Calculated properties

Formula, Symmetry, Case, Method, Remark, Result
Mn7PdN2, P4/mmm, "C substituting for N, 1 in 8", PBEsol, doubtful, D(E) averaged from about 0.4 eV below to about 0.4 eV above EF 0.940 states/eV per atom; degree of spin polarisation around EF -19.28 %; net magnetic moment of the simulation cell (spin only) 26.66 μB; largest local magnetic moment (spin contribution) 2.909 μB
VZn3Ga3, "R-3m, No. 166", -, HSEsol, -, D(E) averaged from about 0.4 eV below to about 0.4 eV above EF 0.224 states/eV per atom; shear modulus (VRH average) 65.71 GPa; VRH Young's modulus 164.3 GPa; elastic stiffness coefficient c11 236.2 GPa; elastic stiffness coefficient c12 69.90 GPa; elastic stiffness coefficient c13 48.80 GPa
Fe2TlSnO6, "R3, No. 146", "Ru_Fe center (site 2 of 2), 1 in 8", mBEEF, doubtful, D(E) averaged from about 0.4 eV below to about 0.4 eV above EF 0.371 states/eV per atom; degree of spin polarisation around EF -6.91 %; net magnetic moment of the simulation cell (spin only) 4.467 μB; largest local magnetic moment (spin contribution) 3.971 μB
A15 V3Si, -, "Ga_Si center, 1 in 8", r2SCAN+SOC, -, D(E) averaged from about 0.4 eV below to about 0.4 eV above EF 1.185 states/eV per atom
W4Cr9, R-3m, -, r2SCAN-L, -, D(E) averaged from about 0.4 eV below to about 0.4 eV above EF 1.114 states/eV per atom
NiAs-type TiSe, -, "I_Se center, 1 in 18", HSE06, -, D(E) averaged from about 0.4 eV below to about 0.4 eV above EF 0.452 states/eV per atom
Au9AgIn2, "P4/mmm, No. 123", "Ag_Au[0] center (site 3 of 4), 24-atom cell", LDA, -, D(E) averaged from about 0.4 eV below to about 0.4 eV above EF 0.311 states/eV per atom
Co2AlSi2, "P-3m1, No. 164", "Cu_Al center, 1 in 6", LDA, -, D(E) averaged from about 0.4 eV below to about 0.4 eV above EF 0.388 states/eV per atom
VW2, "I4/mmm, No. 139", "Sn_V center, 1 in 9", r2SCAN+rVV10, -, D(E) averaged from about 0.4 eV below to about 0.4 eV above EF 0.571 states/eV per atom
ordered SrMg0.5Zn0.5, "R3m, No. 160", "Sn_Mg center, 1 in 7", rev-vdW-DF2, -, D(E) averaged from about 0.4 eV below to about 0.4 eV above EF 0.863 states/eV per atom
YSc7, Fm-3m, "La substituting for Y, 1 in 4", r2SCAN, -, D(E) averaged from about 0.4 eV below to about 0.4 eV above EF 1.731 states/eV per atom
Ti2W5C3N4, "P3m1, No. 156", "O_N center (site 3 of 4), 25% O", r2SCAN, -, D(E) averaged from about 0.4 eV below to about 0.4 eV above EF 0.355 states/eV per atom
Sr2Ag5Al3, "C222, No. 21", "Li_Ag center (site 4 of 4), 1 in 15", HSE06, -, D(E) averaged from about 0.4 eV below to about 0.4 eV above EF 0.284 states/eV per atom
Pd2Sn4Sb, R-3m, "Ag substituting for Pd, 1 in 8", HISS, -, D(E) averaged from about 0.4 eV below to about 0.4 eV above EF 0.337 states/eV per atom
TiNi7, "Fm-3m, No. 225", -, HISS, "doubtful: the cells may be in different spin or electronic states, so their differences needn't come from the stated change", D(E) averaged from about 0.4 eV below to about 0.4 eV above EF 0.271 states/eV per atom; degree of spin polarisation around EF 8.95 %
Ba7LaBi2Se4, "P1, No. 1", far pair, HSE06, -, D(E) averaged from about 0.4 eV below to about 0.4 eV above EF 0.575 states/eV per atom
ZrIr, "P21/m, No. 11", "Vac_Ir[0] center (11-fold site), 32-atom cell", PBEsol, -, D(E) averaged from about 0.4 eV below to about 0.4 eV above EF 0.515 states/eV per atom
YPo, "Fm-3m, No. 225", -, PBEsol, -, D(E) averaged from about 0.4 eV below to about 0.4 eV above EF 0.628 states/eV per atom; largest normal-mode wavenumber at the simulation cell's Brillouin-zone center 153.3 1/cm
MgZr2Pt2, P4/mbm, -, HSE12, -, D(E) averaged from about 0.4 eV below to about 0.4 eV above EF 0.497 states/eV per atom
Sc2RuZn4, "P4/nmm, No. 129", "Ga_Zn center, 1 in 16", HSE06, -, D(E) averaged from about 0.4 eV below to about 0.4 eV above EF 0.216 states/eV per atom
PdCuSn4, "Fmmm, No. 69", "Vac_Sn[0] center, 24-atom cell", r2SCAN, -, D(E) averaged from about 0.4 eV below to about 0.4 eV above EF 0.405 states/eV per atom
Mg2Pt5Sb, Pbam, -, BEEF-vdW, -, D(E) averaged from about 0.4 eV below to about 0.4 eV above EF 0.366 states/eV per atom
NbW4CN4, "P3m1, No. 156", "P_N center (site 3 of 4), 25% P", HISS, -, D(E) averaged from about 0.4 eV below to about 0.4 eV above EF 0.355 states/eV per atom
Sr2Ta5O9, "P4/mmm, No. 123", "Ar_i[0] center, 32-atom cell", PBEsol, -, D(E) averaged from about 0.4 eV below to about 0.4 eV above EF 0.180 states/eV per atom
Y3Pd2Zn, "P-3m1, No. 164", "Vac_Y[0] center (next to 7 Pd, 6 Y and 1 Zn), 36-atom cell", r2SCAN+SOC, -, D(E) averaged from about 0.4 eV below to about 0.4 eV above EF 0.644 states/eV per atom
W2Rh9Ga, "P4/mmm, No. 123", "Ta_W center, 1 in 8", PBEsol, -, D(E) averaged from about 0.4 eV below to about 0.4 eV above EF 0.712 states/eV per atom
Zr2AuAg, "I4/mmm, No. 139", "Cd_Ag center, 1 in 8", r2SCAN+SOC, -, D(E) averaged from about 0.4 eV below to about 0.4 eV above EF 0.928 states/eV per atom
NbMo4SSe9, -, isolated sheet, r2SCAN+SOC, -, D(E) averaged from about 0.4 eV below to about 0.4 eV above EF 0.380 states/eV per atom
Ti2InN MAX phase, -, -, rMS-RPBEl, -, D(E) averaged from about 0.4 eV below to about 0.4 eV above EF 0.509 states/eV per atom
rhombohedral perovskite LaNiO3, -, -, r2SCAN-L, -, D(E) averaged from about 0.4 eV below to about 0.4 eV above EF 0.302 states/eV per atom
LuAuAl, "P31m, No. 157", "Hf_Lu center, 1 in 9", r2SCAN, -, D(E) averaged from about 0.4 eV below to about 0.4 eV above EF 0.430 states/eV per atom
BaPd4Bi2, "P42/mnm, No. 136", "Sb_Bi center, 1 in 8", r2SCAN, -, D(E) averaged from about 0.4 eV below to about 0.4 eV above EF 0.530 states/eV per atom